First-principles data

1. Bi₅HfO₇(NO₃)₄F (P1): optB86b-vdW net magnetic moment μ 0.0 μB per atom
2. indium borate (P-62c): G0W0 with spin-orbit coupling calculated band gap 4.5 eV [measured: InBO3 (calcite type, R-3c): band gap = 5.3 eV (powder)]
3. Bi₃SbO₈ (P-1): HSE06 hybrid DFT calculated band gap 2.9 eV
4. Sc3AlO6 (R-3), (11-23) surface: r2SCAN meta-GGA ΔE_ads of undissociated H₂ at the r²SCAN level -0.21 eV